Calculated properties

Within r²SCAN, hexagonal Re3Fe [P63/mmc] is found to have a magnetic moment of 0.43 μB per atom.
orthorhombic GeSeS [I212121] was studied in r²SCANh, where its magnetic moment equals 0.00 μB per atom.
Within r²SCAN+rVV10, tetragonal SrCu2O2 [I41/amd] is found to have a magnetic moment of 0.00 μB per atom.
rhombohedral BaGdO2 [R-3m] was studied in r²SCAN, where its magnetic moment equals 0.00 μB per atom.
monoclinic NaLiGa2Si4O12 [C2] was studied in HSE06, where its magnetic moment equals 0.00 μB per atom.
Within r²SCAN, orthorhombic MoCoSi [Pnma] is found to have a magnetic moment of 0.30 μB per atom.
kotulskite (palladium monotelluride) was studied in r²SCAN+rVV10, where its magnetic moment equals 0.00 μB per atom.
orthorhombic Sr4Zr3O10 [Pbca] was studied in HSE06, where its magnetic moment equals 0.00 μB per atom.
DyFe4Be [P6/mmm] was studied in r²SCAN (remark: 4f moments left out), where its magnetic moment equals 1.44 μB per atom.
Within LDA, orthorhombic NiIrSi [Pnma] is found to have a magnetic moment of 0.00 μB per atom.
Within r²SCAN+rVV10, rhombohedral La2Ga2Se [R-3m] is found to have a magnetic moment of 0.00 μB per atom.
Within r²SCAN, hexagonal Sc3SeS2 [P63mc] is found to have a magnetic moment of 0.00 μB per atom.
hexagonal Sr2Ga3Sn [P6/mmm] was studied in r²SCAN, where its magnetic moment equals 0.00 μB per atom.
Within r²SCAN+U, monoclinic CrP2O7 [P21/c] is found to have a magnetic moment of 0.20 μB per atom.
cubic AcGaO3 [Pm-3m] was studied in HSE06, where its magnetic moment equals 0.00 μB per atom.
trigonal PbIr2O6 [P-31m] was studied in r²SCAN, where its magnetic moment equals 0.22 μB per atom.